Compound & Symmetry & Case & Functional & Remark & Result \\
\hline
wurtzite AlN & P63mc & Ge on Al's site next to Y on Al's site, charge 0, spin 1/2, about C1 symmetry, nucleus: N with 2 Al at 1.83 to 1.84 Å, 1 Ge at 1.91 Å and 1 Y at 2.19 Å, 1.91 Å from the atom with the most spin & HSE06 & this charge is never the stable one; the sign means little, as η is near 1 & ¹⁴N quadrupole coupling constant e²qQ/h -2.07 MHz; electric field gradient asymmetry parameter 0.91 \\
wurtzite GaN & P63mc & B on Ga's site next to In on Ga's site, charge +1, spin 1/2, about C1 symmetry, nucleus: N with 3 Ga at 1.93 Å, with the most spin & r²SCAN on HSE06 geometries & - & ¹⁴N quadrupole coupling constant e²qQ/h 4.09 MHz; spin density integrated over the atom's Voronoi cell 0.769 electrons \\